First-principles data

Q: What does r2SCAN meta-GGA give for a Ga atom (bonded to 4 O; 3.87 Å from the defect) at interstitial H (charge -1; as H on metal; nearest metals Zn at 1.6 Å, Ga at 2.2 Å, Ga at 2.4 Å, Ga at 2.9 Å and Ga at 3.0 Å) in amorphous Ga-Zn-O with Ga:Zn = 1:1 (remark: not checked against measurements; a learned potential made the glass; usually not the lowest form at this charge; without the cell's charged background, about 0.2 eV higher per unit of positive charge; with the core hole its sign may differ)?
A: The initial-state Ga 1s binding-energy shift (relative to its element's mean in the defect-free film) is 0.04 eV and the initial-state Ga 1s binding-energy shift (relative to the same atom without the defect) is 0.00 eV.

Q: What does CCSD(T)//ωB97X-D3(BJ) give for the gas-phase dissociative ionization e⁻ + Hmmp → mmp⁺ (rearranged) + H + 2 e⁻ (parent molecule: 1-methoxy-2-methyl-2-propanol, mmp: 1-methoxy-2-methyl-2-propoxyl radical)?
A: The thermochemical threshold energy at 0 K is 10.12 eV.

Task: estimate the rev-vdW-DF2//r²SCAN+rVV10 result for the reaction Ni(CH3)* + F* + CH4(g) → Ni(CH3)2* + HF(g) at a top Ni atom (originally bonded to 5 F) on NiF2 (110) surface (in-plane supercell area: 1.20 nm2) (remark: not checked against measurements; includes a rearrangement of the surface).
Answer: reaction energy of the ligand's uptake 1.01 eV

Q: What does transition-state theory on r²SCAN+rVV10 give for the reaction Si-O + H2O → Si-OH + H-O of one molecule with one Si-O bond in vitreous ZrSiO4 (one typical site, d(Si–O) = 1.58 Å, ∠Si–O–Zr = 140°, attacked Si coordination 4 O, leaving O coordination 1 Si + 1 Zr) (remark: not checked against measurements; a learned potential made the glass; other bonds change too; may be several orders of magnitude too high; the search is unsure in glasses with a metal; includes the molecule's move from another atom, where it may react more easily; the attacked bond doesn't fully break; no tunnelling or back reaction)?
A: The log10 of the rate constant in s⁻¹ (once the molecule is beside the bond, 25 °C) is -20.9.

Task: estimate the DFT (PBEsol) result for the band of the bend of GeH bonded to three Si (2 modes per cell) at the reacting site after the step AsH3(g) → AsH2* + H* (at the two atoms of one dimer (bare Si and bare Ge)) on clean Si(001)-2×1 (2.4 nm² cell) (remark: the product may have lower forms).
Answer: harmonic wavenumber (intensity-weighted mean) 543 cm-1

Task: estimate the HSE06 on r²SCAN geometries result for an In atom (bonded to 5 O; to 6 O without the defect; 2.78 Å from the defect) at interstitial H (charge -1; as H on metal; nearest metals In at 1.8 Å, Zn at 2.0 Å, In at 2.8 Å, In at 2.9 Å and Ga at 2.9 Å) in amorphous multicomponent oxide with In, Ga and Zn cations in a mole ratio of 2:1:1 (remark: such values missed their lab check, which had only other elements; a learned potential made the glass; usually not the lowest form at this charge).
Answer: quadrupole coupling C_Q of ¹¹⁵In 191 MHz

Q: What does PBEsol ΔSCF on r²SCAN+rVV10 geometries give for a Hf atom (in C3H8HfN; bonded to N, and to 3 O of the surface) of the adsorbed product of the step O-H* + (O)2Hf(NEtMe)2* → (O)3Hf(NEtMe)* + HNEtMe (earlier: Hf(NEtMe)4 binds at O-H and loses NEtMe as HNEtMe, then the grafted group loses NEtMe as HNEtMe to another O-H) on hydroxylated monoclinic HfO2(-111), with 2.3 terminal OH and 2.3 bridging OH per nm² (coverage 0.76 per nm²) (remark: its lab check passed, but had no case like this; its calibration, in a metal, may not carry over; the product may have lower forms; less sure for a transition metal in a compound)?
A: The core-level Hf 4f7/2 binding energy (from the vacuum level of the adsorbate-free surface, calibrated to one measured line) is 20.55 eV.

Q: What does DFT (PBEsol) give for titanium-doped HfO2 in the polar Pca2_1 phase, Ti on 18.8% of cation sites (zero external stress, one special quasi-random Hf26Ti6O64 cell, domain-wall-free switching with interchange of the spacer and polar layers) (remark: the same calculation in r2SCAN+rVV10 missed its lab check; real films switch at far lower fields)?
A: The intrinsic coercive field from the path's steepest slope (forward) is 9.3 MV/cm and the intrinsic coercive field from the path's steepest slope (backward) is 12.7 MV/cm.

Q: What does HSE06 (partly with r²SCAN force constants) + T-matrix and Boltzmann transport give for the O vacancy in rhombohedral IGZO (R3m) (ordered structure, O site coordinated by 1 Ga and 3 Zn, neutral charge state, defect concentration 1×10²⁰ cm⁻³, directionally averaged) (remark: the same calculation in r2SCAN missed its lab check; the real, disordered material conducts heat much less well; a lower structure may have been missed; this charge state may not be the stable one)?
A: The lattice thermal conductivity at 300 K (free paths limited by boundaries to 20 nm) is 4.97 W/(m K), the lattice thermal conductivity at 300 K (free paths limited by boundaries to 100 nm) is 8.19 W/(m K) and the lattice thermal conductivity at 300 K (free paths limited by boundaries to 1000 nm) is 13.5 W/(m K).

Q: What does rev-vdW-DF2//r²SCAN+rVV10 give for the reaction Ga* + F* + Hhfac(g) → Ga(hfac)* + HF(g) at a top Ga atom (originally bonded to 6 F) on sixfold-coordinated site on GaF3(01-12) (in-plane supercell area: 2.01 nm2) (remark: not checked against measurements)?
A: The reaction energy of the ligand's uptake is -0.61 eV.

Q: What does harmonic transition-state theory on r²SCAN+rVV10//rev-vdW-DF2 give for the reaction Ni(tmeda)Cl* + AlH3Cl* → NiH(tmeda)Cl* + AlH2Cl* on Al/Ni-terminated NiAl(110) (tmeda: tetramethylethylenediamine) (remark: the same calculation in rev-vdW-DF2 missed its lab check on barriers; the path may rise further; only an estimate, as no saddle converged; further bonds break past the saddle)?
A: The log10 of the forward rate constant in s⁻¹ (200 °C, per site at unit coverages) is -12.3, the log10 of the forward rate constant in s⁻¹ (300 °C, per site at unit coverages) is -7.8, the log10 of the forward rate constant in s⁻¹ (400 °C, per site at unit coverages) is -4.6 and the log10 of the backward rate constant in s⁻¹ (300 °C, per site at unit coverages) is -9.9.

Task: estimate the r²SCAN+rVV10 on r²SCAN geometries result for one impact of a neutral 50 eV Ar atom on adsorbate-free Cu(111) (incident along the normal, on a line that passes 0.71 Å from Cu at the top and 1.90 Å from Cu at the top, slab at 0 K) (remark: not checked against measurements; one trajectory, not a mean).
Answer: lasting energy change (of the relaxed slab and whatever left it, at rest, over the untouched slab and the free projectile) 1.69 eV